Compound	Space group	Functional	Result
Ti2Zn5Ge	#55	r²SCAN	3d orbital population per Ti atom (occupied states) 3.4; centroid of the occupied Ti 3d PDOS (E_F = 0) -1.61 eV; 3d orbital population per Zn atom (occupied states) 10; centroid of the occupied Zn 3d PDOS (E_F = 0) -7.54 eV; 4s orbital population per Ge atom (occupied states) 1.6; centroid of the occupied Ge 4s PDOS (E_F = 0) -9.12 eV
PrNiGe	#62	r²SCAN	5d orbital population per Pr atom (occupied states) 2.3; centroid of the occupied Pr 5d PDOS (E_F = 0) -2.33 eV; 3d orbital population per Ni atom (occupied states) 8.8; centroid of the occupied Ni 3d PDOS (E_F = 0) -1.62 eV; 4s orbital population per Ge atom (occupied states) 1.4; centroid of the occupied Ge 4s PDOS (E_F = 0) -8.55 eV
NbVGeC	#164	r²SCAN	4d orbital population per Nb atom (occupied states) 4.1; centroid of the occupied Nb 4d PDOS (E_F = 0) -3.62 eV; 3d orbital population per V atom (occupied states) 3.9; centroid of the occupied V 3d PDOS (E_F = 0) -2.65 eV; 4s orbital population per Ge atom (occupied states) 1.4; centroid of the occupied Ge 4s PDOS (E_F = 0) -9.05 eV
Li4CoH6	P4/mnc	r²SCAN	3d orbital population per Co atom (occupied states) 8.1; centroid of the occupied Co 3d PDOS (E_F = 0) -3.29 eV; 1s orbital population per H atom (occupied states) 1.4; centroid of the occupied H 1s PDOS (E_F = 0) -5.79 eV
TlCrSeO6	P312	r²SCAN	6s orbital population per Tl atom (occupied states) 0.8; centroid of the occupied Tl 6s PDOS (E_F = 0) -6.64 eV; 6p orbital population per Tl atom (occupied states) 0.7; centroid of the occupied Tl 6p PDOS (E_F = 0) -4.99 eV; 3d orbital population per Cr atom (occupied states) 4.1; centroid of the occupied Cr 3d PDOS (E_F = 0) -2.17 eV
TiVGa2	#123	r²SCAN	3d orbital population per Ti atom (occupied states) 3.0; centroid of the occupied Ti 3d PDOS (E_F = 0) -1.73 eV; 3d orbital population per V atom (occupied states) 3.9; centroid of the occupied V 3d PDOS (E_F = 0) -1.67 eV; 4s orbital population per Ga atom (occupied states) 1.1; centroid of the occupied Ga 4s PDOS (E_F = 0) -7.25 eV
LaMoN3	C2/c	r²SCAN	2p orbital population per N atom (occupied states) 3.9; nitrogen 2p band centre (filled states only, valence band top at zero) -1.93 eV
HoAsSe	#62	r²SCAN	5d orbital population per Ho atom (occupied states) 2.0; 4s orbital population per As atom (occupied states) 1.7; centroid of the occupied As 4s PDOS (E_F = 0) -10.85 eV; 4p orbital population per As atom (occupied states) 3.4; 4p orbital population per Se atom (occupied states) 4.6; centroid of the occupied Se 4p PDOS (E_F = 0) -2.80 eV
C29H35NO6	#1	r²SCAN+rVV10	2p orbital population per N atom (occupied states) 3.3; nitrogen 2p band centre (filled states only, valence band top at zero) -5.43 eV
NiIr3Sb12	#148	r²SCAN+rVV10	5p orbital population per Sb atom (occupied states) 3.3; centroid of the occupied Sb 5p PDOS (E_F = 0) -3.95 eV
Sr3In2Sn2	#12	r²SCAN	5p orbital population per Sn atom (occupied states) 3.5; centroid of the occupied Sn 5p PDOS (E_F = 0) -1.76 eV
ErPdZn	#189	r²SCAN	5d orbital population per Er atom (occupied states) 2.2; centroid of the occupied Er 5d PDOS (E_F = 0) -2.51 eV; 4d orbital population per Pd atom (occupied states) 9.4; centroid of the occupied Pd 4d PDOS (E_F = 0) -3.64 eV; 3d orbital population per Zn atom (occupied states) 10; centroid of the occupied Zn 3d PDOS (E_F = 0) -7.33 eV
WPd12Ga3	#123	r²SCAN	5d orbital population per W atom (occupied states) 4.6; centroid of the occupied W 5d PDOS (E_F = 0) -3.67 eV; 4d orbital population per Pd atom (occupied states) 9.3; centroid of the occupied Pd 4d PDOS (E_F = 0) -2.99 eV; 4s orbital population per Ga atom (occupied states) 1.2; centroid of the occupied Ga 4s PDOS (E_F = 0) -6.41 eV
La2Pt4Zn5	Fmmm	r²SCAN	5d orbital population per La atom (occupied states) 2.4; centroid of the occupied La 5d PDOS (E_F = 0) -2.66 eV; 4f orbital population per La atom (occupied states) 0.2; centroid of the occupied La 4f PDOS (E_F = 0) -2.30 eV; 5d orbital population per Pt atom (occupied states) 9.2; centroid of the occupied Pt 5d PDOS (E_F = 0) -3.20 eV
AcIO5	#15	r²SCAN	2p orbital population per O atom (occupied states) 4.8; oxygen 2p band centre (filled states only, valence band top at zero) -2.26 eV
Ba3MgGa2	#14	r²SCAN	5p orbital population per Ba atom (occupied states) 6.0; centroid of the occupied Ba 5p PDOS (E_F = 0) -14.19 eV; 4s orbital population per Ga atom (occupied states) 1.6; centroid of the occupied Ga 4s PDOS (E_F = 0) -5.63 eV; 4p orbital population per Ga atom (occupied states) 3.3; centroid of the occupied Ga 4p PDOS (E_F = 0) -1.05 eV